{"formula": "DyZrSb", "sg": "I4/mmm", "xc": "r²SCAN", "formation energy from the elements [eV/atom]": -0.94}
{"formula": "NaSrHg", "sg": "P4/nmm", "xc": "r2SCAN+rVV10", "formation energy from the elements [eV/atom]": -0.28}
{"formula": "SrSiO3", "sg": "Pm-3m", "xc": "r²SCAN", "formation energy from the elements [eV/atom]": -2.99, "expt.": "SrSiO3 (C2/c): formation enthalpy -390.6 kcal/mol"}
{"formula": "SrCu2O2 (strontium copper oxide)", "sg": "I4_1/amd", "xc": "r2SCAN+rVV10", "formation energy from the elements [eV/atom]": -1.55}
{"formula": "Zr6C5 (zirconium carbide)", "sg": "C2/m", "xc": "r²SCAN", "formation energy from the elements [eV/atom]": -0.97}
{"formula": "Cr11Si24Sb", "sg": "F222", "xc": "r2SCANh", "formation energy from the elements [eV/atom]": 0.11}
{"formula": "WNiP (tungsten nickel phosphide)", "sg": "P-62m", "xc": "r²SCAN", "formation energy from the elements [eV/atom]": -0.35}
{"formula": "Ag8Hg3Ge4OsTe8S8", "sg": "C2", "xc": "r2SCAN+rVV10", "formation energy from the elements [eV/atom]": -0.10}
{"formula": "Hf5Hg3 intermetallic", "sg": "P4/mmm", "xc": "r²SCAN", "formation energy from the elements [eV/atom]": -0.15}
{"formula": "LuIn31Se32S16", "sg": "Cm", "xc": "HSEsol", "formation energy from the elements [eV/atom]": -0.64}
{"formula": "β-Mn-type Mo3Co2N", "xc": "r²SCAN", "formation energy from the elements [eV/atom]": -0.15}
{"formula": "AlMoO3 (aluminum molybdenum oxide)", "sg": "P2_1/m", "xc": "r2SCAN+U", "formation energy from the elements [eV/atom]": -2.57}
{"formula": "Sr7Ti6Ir2NbO24", "sg": "P1", "xc": "r²SCAN", "formation energy from the elements [eV/atom]": -3.00}
{"formula": "InS (indium sulfide)", "sg": "Pnnm", "xc": "r²SCAN", "formation energy from the elements [eV/atom]": -0.70, "expt.": "formation enthalpy -32 kcal/mol (298 K)"}
{"formula": "Hf3Se2 (hafnium selenide)", "sg": "P6_3/mmc", "xc": "r²SCAN", "formation energy from the elements [eV/atom]": -1.10}
{"formula": "Li4MgSi", "sg": "P-3m1", "xc": "r²SCAN", "formation energy from the elements [eV/atom]": -0.19}
{"formula": "Na2ZnSiSe4", "sg": "I-4", "xc": "r2SCAN+rVV10", "formation energy from the elements [eV/atom]": -0.94}
{"formula": "Ta4MoC4 (tantalum molybdenum carbide)", "sg": "I4/m", "xc": "r²SCAN", "formation energy from the elements [eV/atom]": -0.62}
{"formula": "La5Ru3Ga2", "sg": "I213", "xc": "r²SCAN", "formation energy from the elements [eV/atom]": -0.53}
{"formula": "Ta2NiP", "sg": "P21/m", "xc": "r²SCAN", "formation energy from the elements [eV/atom]": -0.75}
{"formula": "CrTaO4 (chromium tantalum oxide)", "sg": "I4_1md", "xc": "HSE", "formation energy from the elements [eV/atom]": -2.71}
{"formula": "ZrTi", "sg": "Pmma", "xc": "r²SCAN", "formation energy from the elements [eV/atom]": 0.05}
{"formula": "BiGaSe3 (bismuth gallium selenide)", "sg": "Ama2", "xc": "rev-vdW-DF2", "formation energy from the elements [eV/atom]": -0.43}
{"formula": "BiAl7V24O72 (bismuth aluminum vanadium oxide)", "sg": "P-1", "xc": "r²SCAN", "formation energy from the elements [eV/atom]": -2.60}